Simulation summary

We ran DFT-r2SCAN on Ba1 Nd2 O5 Zn1 in I4/mcm, no. 140 (remark: 4f levels left out) and found that its calculated bandgap energy is 3.50 eV.
When RbYS2 in R-3m is calculated with DFT-r2SCAN, the mass density is 3.61 g/cm^3, the decomposition energy ΔE_d (compound minus competing phases) is -200 meV/atom and the cohesive energy (E_coh) is 4.85 eV/atom.
When the Ag5 Pd6 Sb1 (012) surface in Immm, no. 71 is calculated with DFT-r2SCAN, the surface energy σ is 1.29 J m⁻².
When Au1 Ga5 Te8 in P-42m, no. 111 is calculated with r2SCAN+rVV10, the net magnetic moment μ is 0.00 μB per atom.
We ran DFT-HSE06 on In1 La3 N1 in Cmcm, no. 63 and found that its calculated bandgap energy is 0.00 eV.
We ran DFT-r2SCAN on K2Pt3O8 in C2/m (remark: the magnetic order is undecided) and found that its net magnetic moment μ is 0.00 μB per atom.
When the (210) surface of Nb3Rh in Pm-3n is calculated with r2SCAN+rVV10, the work function φ is 4.14 eV.
When Ca2 P2 Se6 in P21/c, no. 14 is calculated with HSE06 with spin-orbit coupling where it matters, averaged at 300 K, over all directions, the average hole effective mass (HSE06) is 1.75 m₀.
We ran DFT-r2SCAN on Al3 Fe3 Ge2 in P-1, no. 2 and found that its atomic volume is 13.6 Å3/atom.
We ran DFT-PBEsol on Zr2PbC MAX phase and found that its atomic volume is 18.2 Å3/atom.
When the (10-11) surface of Na3Sc2Pb3 in P63/mcm is calculated with DFT-r2SCAN, the work function φ is 3.12 eV.
We ran DFT-r2SCAN on the B2 Ni1 W2 (121) surface in Immm, no. 71 (nonmagnetic calculation) and found that its work function φ is 4.63 eV.